Computed values

PBEsol run on trigonal GaCdGd (P31m), lithium at the gallium position (next to 6 Cd and 3 Gd), 1 out of 9 finished: DOS near EF (about ±0.4 eV) = 0.607 states/eV per atom, spin polarisation near the Fermi level = -37.87 %, net magnetic moment of the simulation cell (spin only) = 63.92 Bohr magnetons, max. atomic spin moment ms = 7.035 Bohr magnetons